DFT results

Q: What does DFT-r2SCAN give for cubic Ca₂PtCd [Fm3̄m]?
A: The mean ε2 of the transitions between bands from 800 to 2500 nm is 5.4, the mean absorption of a small sphere in water from 700 to 1350 nm is 7.7 μm² per μm³ and the mean absorption of a small sphere in water from 400 to 700 nm is 36.0 μm² per μm³.

Task: estimate the r²SCAN+rVV10 result for tetragonal LaAuBi₂ [P4/nmm].
Answer: density 11.32 g/cm³, energy above competing phases 54 meV/atom, cohesive energy 4.02 eV/atom and states at Fermi level 0.37 per eV per atom

Q: What does r²SCAN+rVV10 give for orthorhombic SbSeI [Pnma]?
A: The net magnetic moment is 0.0 μB/atom.

Task: estimate the DFT-r2SCAN result for hexagonal Sr₆PdCd₂ [P6̄2m].
Answer: width of the hyperbolic range of photon energy 0.00 eV, chroma C* 13, lightness L* 85, redness a* -2, yellowness b* 13 and least plasma energy over polarisations 2.45 eV

Q: What does DFT-HSE06 give for Ba6HgSn3Ta2O18 [I4/m]?
A: The calculated least direct gap is 2.38 eV and the calculated band gap with spin-orbit coupling is 2.33 eV.

Q: What does DFT-r2SCAN give for cubic BN?
A: The shear modulus is 403 GPa and the Young's modulus is 901 GPa.
Measurements on BN (F-43m) find a shear modulus of 409 GPa (cubic, isotropic average) and a Young's modulus of 890 GPa (cubic, polycrystal, sintered single-phase compact).

Task: estimate the HSE06+D3 result for monoclinic Cd₇In₂Te₁₀ [C2].
Answer: net magnetic moment 0.0 μB/atom

Task: estimate the DFT-r2SCAN result for KHfSe2 [P63/mmc].
Answer: formation energy -1.5 eV/atom

Task: estimate the DFT-r2SCAN result for BaTh4P5 [R-3m].
Answer: formation energy -1.7 eV/atom

Task: estimate the HSE06+D3 result for monoclinic CuScTe₂ [C2/m].
Answer: volume 24 Å³/atom

Q: What does r²SCAN+rVV10 give for monoclinic Y₃RuI₃ [P2₁/m]?
A: The density is 5.63 g/cm³, the energy above competing phases is -10 meV/atom, the cohesive energy is 4.58 eV/atom and the states at Fermi level is 0.27 per eV per atom.

Q: What does DFT-r2SCAN give for ε-TiH2 [I4/mmm]?
A: The lowest plasma frequency of any direction is 3.22 eV, the highest plasma frequency of any direction is 3.40 eV, the root-mean-square Fermi velocity is 3.32 10⁵ m/s, the resistivity times mean free path is 15.8 10⁻¹⁶ Ω m², the resistivity times mean free path, along the best axis is 14.6 10⁻¹⁶ Ω m² and the resistivity times mean free path, along the worst axis is 16.4 10⁻¹⁶ Ω m².